Calculated properties

r2SCAN+rVV10 run on stepped 4H-SiC(000-1) surface with bilayer steps, H-terminated except at the reaction site, reaction SiHCl3(g) → SiCl3* + H* (dissociative adsorption; SiCl3 goes to the C atom and H to the Si atom) at an atom of a step's edge and a top atom bonded to it (bare Si and bare C), lateral cell area of 2.62 nm² finished: net charge of the reacting C atom from Bader analysis of the transition state = -2.71 e, net charge of the reacting H atom from Bader analysis of the transition state = -0.68 e
r2SCAN+rVV10 run on clean (110) facet of Mo, reaction PhNMe2 → C8H10N* + H* (by C-H scission; PhNMe2 = N,N-dimethylaniline), slab cell with a surface area of 1.12 nm² finished: q_B(reacting C, TS) from Bader charge analysis = 0.18 e, q_B(reacting H, TS) from Bader charge analysis = -0.21 e
r2SCAN+rVV10 run on bare Cu(111), reaction [C4H6O2]H* + RuO4 → [C4H6O2]ORuO2(OH)* at a full inhibitor layer of butanoic acid (bound by nPrCOOH → C4H7O2* + ½ H2; 6.1 per nm²), 1.48 nm² cell (remark: an unconfirmed saddle) finished: q_B(reacting C, TS) from Bader charge analysis = -0.09 e, q_B(reacting H, TS) from Bader charge analysis = 0.45 e
r2SCAN+rVV10 run on clean (0001) facet of Ru, reaction RuCpEt(CO)2 → Ru(C5H5)Et(CO)* + CO* (RuCpEt(CO)2 = dicarbonyl(cyclopentadienyl)(ethyl)ruthenium), slab cell with a surface area of 1.01 nm² finished: q_B(reacting C, TS) from Bader charge analysis = 0.73 e
r2SCAN+rVV10 run on amorphous SiO2 with 4.1 OH per nm², reaction [CO2]H* + RuO4 → [CO2]ORuO2(OH)* at a full inhibitor layer of HCOOH (bound by HCOOH + OH* → CHO2* + H2O; 4.1 per nm²), less one molecule per cell,, 1.45 nm² cell (remark: one patch of a glass that a learned potential made; the reference layer relaxed to a lower form; the slab has a lower form) finished: q_B(reacting C, TS) from Bader charge analysis = 1.72 e, q_B(reacting H, TS) from Bader charge analysis = 0.35 e